We ran r²SCAN+D3(BJ) on a nanosheet of monoclinic Sb6SeTe8 [C2/m, no. 12] (1 layer) and found that its cleavage energy is 0.32 J/m².